Computed values

Ca2Ni3O8 (space group R-3m) by r2SCAN+rVV10 → calculated smallest valence-to-conduction band separation at the same k-point 1.07 eV